According to r2SCAN+rVV10, a (001) superlattice of anatase TiO2 and HfO2 (5 and 1 cation planes in turn, stress-free, space group C2, the ideal anatase cell's axes a ≤ b) (remark: this method missed its lab check; functionals disagree on whether it's polar) has a soft-mode frequency along the a axis of 30 1/cm, a soft-mode frequency along the b axis of 30 1/cm, a soft TO mode frequency for E ∥ c of 355 1/cm, a fraction of the a-axis ionic permittivity due to the soft mode of 0.28, a soft-mode share of the b-axis lattice permittivity of 0.28 and a soft-mode dielectric strength normalised to the sum over all polar phonons (E ∥ c) of 0.50.
According to DFT-LDA, perovskite-type BaZrO3 with 2 Bi and 1 vacancy, both on the Ba sublattice, per 8 formula units (lowest arrangement found, stress-free, space group P4mm, pseudocubic axes a ≤ b ≤ c) (remark: the same calculation in r2SCAN+rVV10 missed its lab check) has a soft-mode frequency along the a axis of 102 1/cm, a soft-mode frequency along the b axis of 102 1/cm, a soft TO mode frequency for E ∥ c of 229 1/cm, a fraction of the a-axis ionic permittivity due to the soft mode of 0.11, a soft-mode share of the b-axis lattice permittivity of 0.11 and a soft-mode dielectric strength normalised to the sum over all polar phonons (E ∥ c) of 0.23.
According to GGA-PBEsol, LaLuO3 (perovskite) ((110) film at +2% biaxial strain, space group Pnma, pseudocubic axes a ≤ b) (remark: the same calculation in r2SCAN+rVV10 missed its lab check; r2SCAN+rVV10 missed a lab check of how strain shifts anatase's soft mode) has a soft-mode frequency along the a axis of 128 1/cm, a soft-mode frequency along the b axis of 128 1/cm, a soft TO mode frequency for E ∥ c of 86 1/cm, a fraction of the a-axis ionic permittivity due to the soft mode of 0.21, a soft-mode share of the b-axis lattice permittivity of 0.21 and a soft-mode dielectric strength normalised to the sum over all polar phonons (E ∥ c) of 0.37.